Formula; Symmetry; Theory; Unit-cell parameter a [angstrom]; Lattice parameter b [angstrom]; Unit-cell parameter c [angstrom]; Volumetric mass density [g/cm^3]; Average distance from each atom to its closest neighbor [angstrom]; Conventional unit-cell parameter β [deg]
Sc₅AlN₆; P2/m; r²SCAN; 5.450; 3.140; 7.689; 4.237; 2.197; 90.25
Sc₂GaN₃; C2/m; r²SCAN; 10.36; 3.131; 8.830; 5.186; 2.163; 115.6